Computed values

1. Ca$_8$F$_8$SeTe$_3$ [C2/m]: r2SCAN meta-GGA mean bond length between the F site and its 4 nearest neighbours 2.344 Å
2. Zr2TiMo9 [Immm]: r2SCAN meta-GGA DOS within ~0.4 eV of E$_F$ 0.656 states/eV per atom
3. AgAuLa$_2$Mg$_4$ [Amm2], Amm2 order with 67% unlike pairs: WC calculated band gap E$_g$ 0.00 eV
4. AsCrZr [Pnma]: DFT-LDA net spin moment 0.00 Bohr magnetons per atom